Calculated properties

Fe3Ni (C2/m) by DFT (PBEsol) -> volume 11 Å^3/atom
CdPbAsP (I212121), 1 + 1 superlattice by PET-MAD-S 1.6 (machine-learned potential) -> volume 28 Å^3/atom